PBEsol predicts that a rhenium-for-indium substitution in orthorhombic perovskite InLaO3 (x_Re = 12.5%) has a total magnetization of the cell of 2 μB and a maximum site-projected spin moment of 1.099 μB.
r2SCAN predicts that a neutral chlorine monovacancy in monoclinic Cl2Cs2F4Hf (C2/m) (periodic cell with 36 atoms) has a total magnetization of the cell of 1 μB.
HSE06 gives an indium-for-silicon substitution in monoclinic Cd4Se6Si (Cc) (1 in every 4 substituted) (remark: doubtful) a total magnetization of the cell of 0.984 μB.
TM gives an yttrium-for-tantalum substitution in orthorhombic tantalum oxide (Ta2O5) (Cmmm) (1 in every 8 substituted) (remark: doubtful: the moment doesn't fit the electron count, so bands are partly filled on this k-mesh) a total magnetization of the cell of 1.702 μB and a maximum site-projected spin moment of 0.228 μB.